Computed values

DD-PBE0 on HSE06 geometries run on cubic Y2O3 (space group Ia-3), Al on Y's site next to Al on Y's site, charge -1, spin 1/2, on the Y site with 6 O at a mean 2.28 Å and the Y site with 6 O at a mean 2.28 Å, about C1 symmetry, nucleus: Y with 6 O at 2.23 to 2.39 Å, 3.76 Å from the atom with the most spin finished: net unpaired spin inside the atomic Voronoi polyhedron = 0.181 electrons
HISS run on rutile TiO2, Pd_Ti, net spin 2 μB at charge +2 and 1 μB at charge +1 (remark: the same atoms are lower as another defect; depends on the cell's size; from an extrapolated curve; such barriers missed their lab check, and real ones can be far lower) finished: Eb (Marcus), electron capture, q = +2 = 0.95 eV
TASK on r2SCAN+rVV10 geometries run on parallel-plate capacitor of wurtzite-type Al0.67Sc0.33N(0001) with both W(110) plates grounded, 8 cation planes thick, ordered alloy with zigzag chains of the rarer cation, bcc W strained to fit the film, abrupt single-domain model, with 1/3 N added for each outermost cation at its top interface (remark: not checked against measurements; such voltages were far off in lab checks, mostly with the wrong sign) finished: built-in potential at zero displacement field (top minus bottom electron barrier) = 0.22 V
optB88-vdW//rev-vdW-DF2 run on reaction Cu(hfac)(cod)* → Cu(CF3C(O)CC(CF3)O)(cod)* + H* on Al-terminated θ-CuAl2(001) precovered with 21.9 Cu per nm², 1.83 nm² cell, cod: 1,5-cyclooctadiene, hfac: hexafluoroacetylacetonate (remark: the same calculation in rev-vdW-DF2 missed its lab check on clean surfaces' barriers; the surface itself rearranges; the layer rearranges into a lower form than its reference; an adsorbed state may be short-lived; it may split as it lands; the barrier may be far too high, as the path may not begin at the reactant's lowest pose; counts from the reactant's rearranged layer; the top may be too high, as its layer is in a higher form than the reactant's; the layer is metastable) finished: activation barrier relative to the adsorbed reactant = 1.59 eV